First-principles data

Ba$_{3}$Sn$_{5}$ [Cmcm, No. 63], r²SCAN geometry, b < a < c setting | HSE06 + Boltzmann transport with a constant mean free path (remark: the same calculation in r2SCAN missed its lab check) | apparent carrier density from the size of the mean Hall coefficient at 295 K 1.74 ×10²² cm⁻³ | Hall mobility at 295 K per nm of mean free path 0.892 cm²/(V s)
VRh [P4/mmm, No. 123], r2SCAN-optimized geometry | LAK + Boltzmann transport with a constant mean free path (remark: the same calculation in r2SCAN missed its lab check; the lattice has imaginary phonons at 295 K in one or more functionals) | apparent carrier density from the size of the mean Hall coefficient at 295 K 7.97 ×10²² cm⁻³ | Hall mobility at 295 K per nm of mean free path 1.48 cm²/(V s)
LaPtSi$_{2}$ [Cmcm, No. 63], DFT-r2SCAN optimised structure, c$_{0}$ < a$_{0}$ < b$_{0}$ | r²SCAN + Boltzmann transport with a constant mean free path (remark: this method missed its lab check; so anisotropic that a polycrystal's value can lie far from the mean) | apparent carrier density from the size of the mean Hall coefficient at 295 K 1.81 ×10²² cm⁻³ | Hall mobility at 295 K per nm of mean free path 2.00 cm²/(V s)